DFT results

* MoTiC(11$\bar{2}$0) surface [R3m], slab thickness = 7.5 Å: HISS E$_{vac}$ − E$_{F}$ 3.36 eV